Computed values

Q: What does DFT-r2SCAN give for Si on In's site next to Ti on In's site in bixbyite In2O3 in Ia-3 (charge +2, C1 symmetry, local vibrational mode: the 2nd highest of 5 found about its light atoms, mainly a stretch of O-Si) (remark: its lab check passed, but had no case like this)?
A: The wave number within the harmonic approximation is 779 1/cm, the harmonic LVM frequency ω with ³⁰Si instead of ²⁸Si as the defect Si atom is 771 1/cm and the ω_harm (¹⁶O→¹⁸O, one O at 1.69 Å from defect Si) is 759 1/cm.